Computed values

zinc-blende ZnS (F-43m), (110) surface, 7.7 Å film; HSE06@PBE; calculated band gap: 3.52 eV; vs measured: bulk ZnS (sphalerite, F-43m): band gap = 3.6 eV (at Γ)
SnZnSe2 (R3m), sheet, 3 layers; PBE+D3(BJ); mean nearest-neighbor separation: 2.561 angstrom; separation of the outermost nuclei along the surface normal: 20.56 angstrom; average layer spacing d_avg: 7.841 angstrom
InGaPAs (R3m, No. 160); PET-OMat-S (machine-learned potential); ΔHf: -0.24 eV atom⁻¹
fluorite-type BaCl2(110) surface, 7.7 Å film; r2SCAN; CBM depth below vacuum: 0.95 eV
brookite TiO2 (Pbca), (010) surface, 9.2 Å film; r2SCAN; CBM depth below vacuum: 5.32 eV; vs measured: TiO2 (rutile, P42/mnm): electron affinity = 4 eV (single crystal, derived from Au barrier height, assuming effective mass 9 m0, Au Schottky barrier)
Ti2Mo2CN (Imm2), (100) surface, 8.4 Å film; PBE; mean nearest-neighbor separation: 2.020 angstrom; separation of the film's two opposite outermost atomic planes: 6.683 angstrom; shortest interatomic distance: 1.951 angstrom
PdAuSn8, thin (010)-oriented layer, about 12 Å thick (on the ordered crystal's own axes), with In for the outermost Sn; PBE; mean nearest-neighbor separation: 2.837 angstrom; separation of the outermost nuclei along the surface normal: 8.907 angstrom; minimum distance d_min from a substitution site to any atom in the rest of the slab: 2.874 angstrom
HfNbCN (R3m, No. 160), neutral Hf-on-Nb antisite, 28-atom cell; PBEsol; average DOS within approximately ±0.4 eV of the Fermi level: 0.291 states/eV per atom
HfTe2(001) surface (Fd-3m, No. 227), 11.3 Å film; r2SCAN; mean nearest-neighbor separation: 2.817 angstrom; separation of the film's two opposite outermost atomic planes: 9.101 angstrom; shortest interatomic distance: 2.756 angstrom
Ba2SnTiO6 (Fm-3m, No. 225), Ta atom occupying a Sn lattice site, 1 in 4; r²SCAN+rVV10 (remark: doubtful: it includes the strain energy of another functional's geometry); substitutional energy: -3.43 eV
B2 CoTi (Pm-3m), (110) surface, 12.7 Å film; vdW-DF2 (remark: doubtful: it includes the strain energy of another functional's geometry); surface energy: 1.70 J/m^2
TiSnS3Se (P3m1), neutral O interstitial, 24-atom cell, from the pure elements; vdW-DF-cx (remark: doubtful: it includes the strain energy of another functional's geometry); formation enthalpy: -1.44 eV
TiMo2 (P21/m); PET-OMat-S (machine-learned potential); polycrystalline shear modulus in the Voigt-Reuss-Hill approximation: 61.70 GPa; VRH Young's modulus: 166.9 GPa
HfZrTiN3 (P3m1, No. 156), vanadium atom occupying a Ti lattice site, under +3% of biaxial strain in the (0001) plane, 1 in 4; LDA; average DOS within approximately ±0.4 eV of the Fermi level: 0.382 states/eV per atom
ordered Ba0.5Ca0.5Al2 (Pmmm, No. 47); PBEsol; average DOS within approximately ±0.4 eV of the Fermi level: 0.640 states/eV per atom
AlGa2B3N6 (Cm), (010) surface, 4.3 Å film; HSE03; calculated band gap: 1.65 eV